Calculated properties

[r²SCAN] La5Cu2Au5 in C2/m: ħω_p = 2.98 eV, root mean square (RMS) electron velocity on the Fermi surface = 3.72 ×10⁵ m/s, ρ_0λ product = 22.3 ×10⁻¹⁶ Ω m², minimum unscreened plasma frequency = 2.33 eV, ω_p,max = 3.73 eV, ρλ product along the best axis = 15.1 ×10⁻¹⁶ Ω m²
[r²SCAN] CuSi3P4 in Fmm2: ħω_p = 3.79 eV, root mean square (RMS) electron velocity on the Fermi surface = 7.33 ×10⁵ m/s, ρ_0λ product = 27.4 ×10⁻¹⁶ Ω m², minimum unscreened plasma frequency = 1.66 eV, ω_p,max = 6.09 eV, ρλ product along the best axis = 11.5 ×10⁻¹⁶ Ω m²
[r²SCAN] ordered BaPd2Sb1.5P0.5 in P-4m2: ħω_p = 3.94 eV, root mean square (RMS) electron velocity on the Fermi surface = 4.98 ×10⁵ m/s, ρ_0λ product = 18.1 ×10⁻¹⁶ Ω m², minimum unscreened plasma frequency = 1.58 eV, ω_p,max = 4.69 eV, ρλ product along the best axis = 12.9 ×10⁻¹⁶ Ω m²
[r²SCAN] CuAg4S2 in R-3m: ħω_p = 3.47 eV, root mean square (RMS) electron velocity on the Fermi surface = 4.80 ×10⁵ m/s, ρ_0λ product = 20.8 ×10⁻¹⁶ Ω m², minimum unscreened plasma frequency = 3.27 eV, ω_p,max = 3.83 eV, ρλ product along the best axis = 17.0 ×10⁻¹⁶ Ω m²
[r2SCAN+rVV10] HgV2Te4 in C2/m: ħω_p = 2.17 eV, root mean square (RMS) electron velocity on the Fermi surface = 3.55 ×10⁵ m/s, ρ_0λ product = 39.9 ×10⁻¹⁶ Ω m², minimum unscreened plasma frequency = 1.19 eV, ω_p,max = 3.14 eV, ρλ product along the best axis = 18.6 ×10⁻¹⁶ Ω m²
[r²SCAN] Mg2Pd5Pt4 in P-1: ħω_p = 2.89 eV, root mean square (RMS) electron velocity on the Fermi surface = 2.20 ×10⁵ m/s, ρ_0λ product = 15.0 ×10⁻¹⁶ Ω m², minimum unscreened plasma frequency = 2.59 eV, ω_p,max = 3.16 eV, ρλ product along the best axis = 12.4 ×10⁻¹⁶ Ω m²
[r2SCAN+rVV10] Y4Rh3Bi8 in P-4m2: ħω_p = 4.04 eV, root mean square (RMS) electron velocity on the Fermi surface = 5.08 ×10⁵ m/s, ρ_0λ product = 17.8 ×10⁻¹⁶ Ω m², minimum unscreened plasma frequency = 1.51 eV, ω_p,max = 4.83 eV, ρλ product along the best axis = 12.7 ×10⁻¹⁶ Ω m²
[r²SCAN] Ti2NbFe3 in P4/mmm: ħω_p = 5.08 eV, root mean square (RMS) electron velocity on the Fermi surface = 4.20 ×10⁵ m/s, ρ_0λ product = 8.53 ×10⁻¹⁶ Ω m², minimum unscreened plasma frequency = 4.77 eV, ω_p,max = 5.22 eV, ρλ product along the best axis = 8.12 ×10⁻¹⁶ Ω m²
[r²SCAN] Mo6Ni6C in Fd-3m: ħω_p = 2.21 eV, root mean square (RMS) electron velocity on the Fermi surface = 1.53 ×10⁵ m/s, ρ_0λ product = 17.0 ×10⁻¹⁶ Ω m²
[r²SCAN] BaAu2Ga2Sn in P-3m1: ħω_p = 5.33 eV, root mean square (RMS) electron velocity on the Fermi surface = 8.32 ×10⁵ m/s, ρ_0λ product = 15.4 ×10⁻¹⁶ Ω m², minimum unscreened plasma frequency = 2.78 eV, ω_p,max = 6.22 eV, ρλ product along the best axis = 11.7 ×10⁻¹⁶ Ω m²
[r²SCAN] SrAg6Si2 in P4/mmm: ħω_p = 5.32 eV, root mean square (RMS) electron velocity on the Fermi surface = 8.75 ×10⁵ m/s, ρ_0λ product = 15.7 ×10⁻¹⁶ Ω m², minimum unscreened plasma frequency = 5.15 eV, ω_p,max = 5.40 eV, ρλ product along the best axis = 15.1 ×10⁻¹⁶ Ω m²
[r²SCAN] ScHfIr in Pnma: ħω_p = 2.79 eV, root mean square (RMS) electron velocity on the Fermi surface = 2.57 ×10⁵ m/s, ρ_0λ product = 17.3 ×10⁻¹⁶ Ω m², minimum unscreened plasma frequency = 2.15 eV, ω_p,max = 3.50 eV, ρλ product along the best axis = 11.5 ×10⁻¹⁶ Ω m²
[r²SCAN] CaNi6Si4 in P-6m2: ħω_p = 3.34 eV, root mean square (RMS) electron velocity on the Fermi surface = 3.39 ×10⁵ m/s, ρ_0λ product = 16.4 ×10⁻¹⁶ Ω m², minimum unscreened plasma frequency = 2.97 eV, ω_p,max = 3.98 eV, ρλ product along the best axis = 12.2 ×10⁻¹⁶ Ω m²
[r²SCAN] La2Co2Ge2C in C2/m: ħω_p = 2.38 eV, root mean square (RMS) electron velocity on the Fermi surface = 2.96 ×10⁵ m/s, ρ_0λ product = 28.1 ×10⁻¹⁶ Ω m², minimum unscreened plasma frequency = 1.81 eV, ω_p,max = 2.69 eV, ρλ product along the best axis = 22.4 ×10⁻¹⁶ Ω m²
[r²SCAN] Y2PdAuGa4 in Amm2: ħω_p = 3.44 eV, root mean square (RMS) electron velocity on the Fermi surface = 5.78 ×10⁵ m/s, ρ_0λ product = 26.2 ×10⁻¹⁶ Ω m², minimum unscreened plasma frequency = 2.77 eV, ω_p,max = 3.81 eV, ρλ product along the best axis = 20.7 ×10⁻¹⁶ Ω m²
[r²SCAN] V8Al7 in P42/mnm: ħω_p = 1.48 eV, root mean square (RMS) electron velocity on the Fermi surface = 1.29 ×10⁵ m/s, ρ_0λ product = 34.1 ×10⁻¹⁶ Ω m², minimum unscreened plasma frequency = 1.21 eV, ω_p,max = 1.90 eV, ρλ product along the best axis = 24.1 ×10⁻¹⁶ Ω m²
[r²SCAN] Y6TeSe3S2 in C2/m: ħω_p = 3.64 eV, root mean square (RMS) electron velocity on the Fermi surface = 5.28 ×10⁵ m/s, ρ_0λ product = 21.2 ×10⁻¹⁶ Ω m², minimum unscreened plasma frequency = 2.99 eV, ω_p,max = 4.04 eV, ρλ product along the best axis = 17.5 ×10⁻¹⁶ Ω m²
[r²SCAN] FeAu5 in C2/m: ħω_p = 4.20 eV, root mean square (RMS) electron velocity on the Fermi surface = 5.31 ×10⁵ m/s, ρ_0λ product = 16.7 ×10⁻¹⁶ Ω m², minimum unscreened plasma frequency = 3.93 eV, ω_p,max = 4.45 eV, ρλ product along the best axis = 15.9 ×10⁻¹⁶ Ω m²
[r²SCAN] Hf7B4C4 in Immm: ħω_p = 3.33 eV, root mean square (RMS) electron velocity on the Fermi surface = 5.93 ×10⁵ m/s, ρ_0λ product = 27.6 ×10⁻¹⁶ Ω m², minimum unscreened plasma frequency = 1.38 eV, ω_p,max = 4.01 eV, ρλ product along the best axis = 19.6 ×10⁻¹⁶ Ω m²
[r2SCAN+rVV10] BaAg2VSe3S in P1: ħω_p = 0.79 eV, root mean square (RMS) electron velocity on the Fermi surface = 2.55 ×10⁵ m/s, ρ_0λ product = 225 ×10⁻¹⁶ Ω m², minimum unscreened plasma frequency = 0.67 eV, ω_p,max = 0.88 eV, ρλ product along the best axis = 188 ×10⁻¹⁶ Ω m²
[r²SCAN] SrPt6P2 in Pa-3: ħω_p = 1.89 eV, root mean square (RMS) electron velocity on the Fermi surface = 2.51 ×10⁵ m/s, ρ_0λ product = 36.8 ×10⁻¹⁶ Ω m²
[r²SCAN] Cs4AgAu3 in Pmm2: ħω_p = 0.45 eV, root mean square (RMS) electron velocity on the Fermi surface = 2.90 ×10⁵ m/s, ρ_0λ product = 740 ×10⁻¹⁶ Ω m², minimum unscreened plasma frequency = 0.37 eV, ω_p,max = 0.53 eV, ρλ product along the best axis = 637 ×10⁻¹⁶ Ω m²
[r²SCAN] LaPtGaSi in Cmcm: ħω_p = 4.69 eV, root mean square (RMS) electron velocity on the Fermi surface = 6.59 ×10⁵ m/s, ρ_0λ product = 15.5 ×10⁻¹⁶ Ω m², minimum unscreened plasma frequency = 2.55 eV, ω_p,max = 5.71 eV, ρλ product along the best axis = 10.7 ×10⁻¹⁶ Ω m²
[r²SCAN] LaCoPd2Ga4 in R-3m: ħω_p = 3.65 eV, root mean square (RMS) electron velocity on the Fermi surface = 4.70 ×10⁵ m/s, ρ_0λ product = 18.4 ×10⁻¹⁶ Ω m², minimum unscreened plasma frequency = 2.41 eV, ω_p,max = 4.13 eV, ρλ product along the best axis = 14.8 ×10⁻¹⁶ Ω m²